DFT results

Formula & System & Functional & Remark & Result \\
\hline
amorphous SiO2 with 4.1 OH per nm² & reaction O-[C3H9Si]* + Hf(OtBu)4 → O-Hf(OtBu)3* + [C3H9Si]OtBu (Hf(OtBu)4 = tetrakis(tert-butoxo)hafnium) at a full inhibitor layer of (dimethylamino)trimethylsilane (bound by SiMe3(NMe2) + H* → SiC3H9* + C2H7N; 2.8 per nm²), 1.45 nm² cell & r²SCAN+rVV10 & not checked against measurements; one patch of a glass that a learned potential made; the slab has a lower form & transition-state energy (relative to the separated reactants) 1.95 eV; activation barrier (from the adsorbed state) 2.77 eV; reaction energy (from the separated reactants to the adsorbed products) 1.63 eV; reaction energy (from the separated reactants to the separated products) -0.23 eV \\
amorphous InGaZnO4 & O atom (bonded to 1 In and 3 Zn at 1.94 to 2.13 Å), defect-free, quenched sample 7 & HSE06 on r²SCAN geometries & such values missed their lab check; a learned potential made the glass; the sign means little, as η is near 1 & quadrupole coupling C_Q of ¹⁷O -1.38 MHz \\
bare NiSi (010) substrate (Pnma axes, b < a, c) & Si atom (in Cl4Si2; bonded to 2 Cl and Si, and to Ni of the surface) of reacted Si2Cl6 (split into Cl4Si2 (on Ni and Si) and 2 × Cl (on Si)), coverage 0.89 per nm² & PBEsol ΔSCF on r²SCAN+rVV10 geometries & its lab check passed, but had no case like this; the thin slab distorts; the surface is metastable, as it has a lower form; other products may be lower & core-level Si 2p3/2 binding energy (from the Fermi level, calibrated to one measured line) 100.74 eV; core-level Si 2p3/2 binding-energy shift (relative to the substrate's own line) 0.97 eV \\
the reaction CHC* → CH* + C* on Ru(0001) & - & harmonic transition-state theory on rev-vdW-DF2 & this method missed its lab check on barriers & log10 of the forward rate constant in s⁻¹ (200 °C) 2.1; log10 of the forward rate constant in s⁻¹ (300 °C) 3.9; log10 of the forward rate constant in s⁻¹ (400 °C) 5.3; log10 of the backward rate constant in s⁻¹ (300 °C, per site at unit coverages) 1.1 \\
the reaction Mo((CH3)3CN)2* → Mo(CH3C(CH2)(CH3)N)((CH3)3CN)* + H* on Mo(321) & - & rev-vdW-DF2 & - & C-H distance in the transition state (breaking bond) 1.54 Å; magnitude of the transition state's imaginary frequency (rigid slab) 918 cm-1; net Bader charge on the adsorbate in the transition state -1.62 e; zero-point correction to the forward barrier -0.15 eV \\
clean (110)-oriented GaAs surface & surface Ga atom (bonded to 3 As, and to Cl of the adsorbate; 0.3 Å below the adsorbate-free surface's top heavy atom) beside reacted HCl (split into Cl (on Ga) and H (on As)), coverage 0.74 per nm² & PBEsol ΔSCF on r²SCAN+rVV10 geometries & its lab check passed, but had no case like this; its calibration, in a metal, may not carry over; other products may be lower & core-level Ga 2p3/2 binding energy (from the vacuum level of the adsorbate-free surface, calibrated to one measured line) 1121.42 eV \\
amorphous Si3N4 with 4.3 NH2 and 4.3 NH per nm² & reaction N-H* + MoO2Cl2 → N-MoO2Cl* + HCl at a full inhibitor layer of butyltrihydroxysilane (bound by Si(nBu)(OH)3 + NH2* → SiC4H11O3* + NH3; 3.4 per nm²), 1.16 nm² cell, gas at 10 Pa & transition-state theory on r²SCAN+rVV10 & not checked against measurements; an unconfirmed saddle; its edge-sharing tetrahedra may be unusually reactive; one patch of a glass that a learned potential made; other bonds change too; the separated products may be too high; the slab has a lower form; with estimated vibrations & log10 of the net rate per site in s⁻¹, ignoring competing reactions (250 °C) -16.4; log10 of the net rate per site in s⁻¹, ignoring competing reactions (400 °C) -13.0; log10 of the net rate per site in s⁻¹, ignoring competing reactions (550 °C) -10.7 \\
amorphous 2:2:1 indium-gallium-zinc oxide & Zn atom (bonded to 4 O; 2.61 Å from the defect) at interstitial H (charge +1; as a hydroxyl; nearest metals Ga at 2.3 Å, Ga at 2.5 Å, Zn at 2.6 Å, In at 2.7 Å and Zn at 3.2 Å) & DFT-r2SCAN & not checked against measurements; a learned potential made the glass; without the cell's charged background, about 0.2 eV higher per unit of positive charge; with the core hole its sign may differ & initial-state Zn 1s binding-energy shift (relative to its element's mean in the defect-free film) 0.20 eV; initial-state Zn 1s binding-energy shift (relative to the same atom without the defect) 0.24 eV \\
clean Rh(111) & surface Rh atom (bonded to 9 Rh, and to C of the adsorbate; 0.1 Å above the adsorbate-free surface's top heavy atom; one of 5 alike) beside the adsorbed product of the step W(CO)5* → W(CO)4* + CO* (earlier: W(CO)6 dissociates at its bond to CO), coverage 1.01 per nm² & r²SCAN+rVV10 & the product may have lower forms & shortest bond length Rh-Rh 2.62 Å; longest bond length Rh-Rh 2.73 Å; bond length Rh-C (to the adsorbate) 2.06 Å \\
otherwise H-saturated Ge(001)(2×1) & reaction CH3* + H* → CH4(g) (recombinative desorption) at the two atoms of one dimer (Ge-CH3 and Ge-H), 2.56 nm² cell & rev-vdW-DF2//r²SCAN+rVV10 & not checked against measurements & reaction energy (to the separated products) 0.67 eV; reaction energy (to the adsorbed products, before desorption) 0.52 eV; desorption energy of the gaseous product 0.15 eV \\
ferroelectric orthorhombic HfO2 & silicon replacing hafnium neighboring carbon replacing oxygen, in its lowest form at each charge & DFT-HSE06 & the supercell may bias an open shell's anisotropy; not checked against measurements & transition level above the valence band top at a hydrostatic volume change of -1.5% (+1/-2) 3.618 eV; transition level above the valence band top at a hydrostatic volume change of +1.5% (+1/-2) 3.546 eV; transition level above the valence band top at -2% biaxial strain in the (001) plane (+1/-2) 3.485 eV; transition level above the valence band top at +2% biaxial strain in the (001) plane (+1/-2) 3.634 eV; transition level above the valence band top at -1% strain under uniaxial stress along [100] (+1/-2) 3.550 eV; transition level above the valence band top at +1% strain under uniaxial stress along [100] (+1/-2) 3.607 eV \\
reaction Ni(tmeda)Cl2(g) + [Al(N(CH3)2)3]2(g) → Ni(s) + 2 Al(N(CH3)2)2Cl(g) + tmeda(g) + 2 CH3NCH2(g) + H2(g) & tmeda: tetramethylethylenediamine & rev-vdW-DF2 & this method missed its lab check, putting depositions too far uphill & electronic reaction energy 3.18 eV; reaction free energy with each gas at 1 bar (200 °C) -0.76 eV; reaction free energy with each gas at 1 bar (300 °C) -1.48 eV; reaction free energy with each gas at 1 bar (400 °C) -2.19 eV \\